At the r²SCAN level, ordered Sr0.5Ca0.5HfN2 in #99 (biaxial ε_∥ = -0.8%, (001) plane) shows a softest optical mode frequency at q = 0 (negative if unstable) of -45.56 cm^-1, a mean clamped-ion dielectric constant of 5.996, an isotropically averaged refractive index n(λ → ∞) of 2.449 and a n_e − n_o of 0.033.

According to SevenNet-l3i5 (machine-learned potential), MgMo2Au3 in #123 has a softest optical mode frequency at q = 0 (negative if unstable) of 48.28 cm^-1.

At the r2SCAN+D4 level, Ga2AlBP4 in #38 shows a softest optical mode frequency at q = 0 (negative if unstable) of 89.28 cm^-1.

According to HSE06, Mg2HgZn2Te5 in R3m (+6.75% shear strain between [0001] and [11-20]) has a softest optical mode frequency at q = 0 (negative if unstable) of 17.50 cm^-1.

According to PBEsol, Rb2InBi in Cmcm (on the lattice of Rb2AuBi) has a softest optical mode frequency at q = 0 (negative if unstable) of -62.71 cm^-1.

At the HSE06 level, ordered In0.25Al0.5Ga0.25P0.5Sb0.5 in #6 shows a softest optical mode frequency at q = 0 (negative if unstable) of 53.37 cm^-1.

At the r2SCAN+D3(BJ) level, CdSnF6 in #149 shows a softest optical mode frequency at q = 0 (negative if unstable) of 79.54 cm^-1, a mean clamped-ion dielectric constant of 2.258, an isotropically averaged refractive index n(λ → ∞) of 1.503 and a n_e − n_o of 0.026.

At the r²SCAN level, La2Pb2S3OCl2 in #6 shows a softest optical mode frequency at q = 0 (negative if unstable) of 28.41 cm^-1, a mean clamped-ion dielectric constant of 4.583 and an isotropically averaged refractive index n(λ → ∞) of 2.141.

At the PET-OMat-S (machine-learned potential) level, In3Ga4SbAs6 in #8 shows a softest optical mode frequency at q = 0 (negative if unstable) of 39.50 cm^-1.

At the HSE06+D3 level, VF5 in P4/n (at 3 GPa) shows a softest optical mode frequency at q = 0 (negative if unstable) of 86.52 cm^-1.

At the PBEsol0 level, Rb3BAs2 in #15 shows a softest optical mode frequency at q = 0 (negative if unstable) of 43.92 cm^-1.

According to r²SCAN, CaO2 in C2/c has a softest optical mode frequency at q = 0 (negative if unstable) of 172.0 cm^-1, a κ_l,avg (300 K) of 14.45 W/(m K) and an isotopically pure lattice thermal conductivity κ_pure at 300 K, averaged over x, y and z of 14.69 W/(m K).